| Crystal | Symmetry | System | Method | Remark | Result |
|---|---|---|---|---|---|
| β-Si3N4(0001) slab capped with 6.0 NH2/nm² and 6.0 NH/nm² | - | etch step (*N)2(*NH)Si(OH) + HF(g) + H2O(g) → (*N)2SiF(OH)···*NH2 + H2O(g) (HF adding across the Si-N back bond (to *NH), with H2O as the proton's relay), 1.50 nm² supercell | rev-vdW-DF2//r2SCAN+rVV10 | r2SCAN+rVV10 missed its lab check on barriers; a better way to the gas may need less; a proton is already shared or passed in the adsorbed state | overall energy barrier (largest increase from any state to a subsequent one, including desorption) 1.97 eV |
| cleavage of SiH2I2* into SiH2I* + I* on a NbSi2(10-12) slab terminated by Si and pre-covered by 7.8 CH3 per nm² | - | 1.53 nm² surface supercell | harmonic transition-state theory on rev-vdW-DF2 | this method missed its lab check on clean surfaces' barriers; the saddle has no imaginary mode on a rigid slab; the surface itself rearranges; the layer rearranges into a higher form than its reference, and a lower one may exist; may include a further rebuilding of the surface; any barrier to entering the layer is left out; an earlier saddle may be higher | log10 of the reactive sticking coefficient at 300 °C, neglecting site blocking by the layer -9.9 |
| α-Al2O3 | R-3c | Hf on Al's site next to interstitial H, in its lowest form at each charge | HSE | the supercell may bias an open shell's anisotropy; not checked against measurements | lowest principal value of the force dipole tensor at defect charge q = -1, Fermi level at the top of the valence band (positive when it dilates the crystal) 10.4 eV; middle principal elastic dipole moment at charge -1, Fermi level at VBM (sign convention: positive expands the crystal) 30.2 eV; largest principal value of the elastic dipole tensor in charge state -1 with the Fermi level at the VBM (positive for lattice expansion) 33.7 eV |
| clean (111) surface of Cu2O | - | C atom (in C13H17HfO; bonded to 3 H and O) of reacted Hf(MeCp)2Me(OMe) (split into C13H17HfO (on O) and CH3 (on Cu)), θ = 0.81 nm⁻² | r2SCAN ΔSCF on r2SCAN+rVV10 geometries | its lab check passed, but had no case like this; another termination may be more stable; the surface is metastable, as it has a lower form; includes a rearrangement of the slab; other products may be lower | C 1s core ionization energy (relative to the vacuum level of the surface with no adsorbate, calibrated using one experimental peak) 291.41 eV |